Computed values

| crystal | symmetry | method | remark | top zone-centre optical mode [1/cm] |
|---|---|---|---|---|
| Zr₅Ag | P4/mmm | MEAM (force field) | without LO-TO splitting | 153 |
| KCrOsO₆ | P312 | MACE-MPA-0 (machine-learned potential) | not the ground state; without LO-TO splitting | 765 |
| Ti₇Nb₃ | C2/m | DFT-PBEsol | without LO-TO splitting | 248 |
| Au₆Cu₅ | Immm | EAM (force field) | without LO-TO splitting | 209 |
| CaSe₂O₅ (calcium diselenite) | C2/c | DFT-PBEsol | without LO-TO splitting | 863 |
| Ba₂CaAu | R3m | PET-MAD-S 1.6 (machine-learned potential) | without LO-TO splitting | 151 |
| Cd₄ZnSe₂Te₃ | Imm2 | MACE-MPA-0 (machine-learned potential) | without LO-TO splitting | 177 |
| Ge2Sb2SeTe4 | Cm | DFT-PBEsol | without LO-TO splitting | 163 |